Simulation summary

Calculations on ScTi7Ni4 (Imma, orthorhombic) (pair arrangement: intermediate) with r²SCAN yield a shortest Sc–Sc distance of 3.955 angstrom.